Calculated properties

r2SCAN run on Sc4SeTe5, two-dimensional crystal (remark: doubtful: it includes the strain energy of another functional's geometry) finished: formation enthalpy = -1.32 eV atom⁻¹
PBE run on SnMgO2 [P4/nmm] finished: formation enthalpy = -1.71 eV atom⁻¹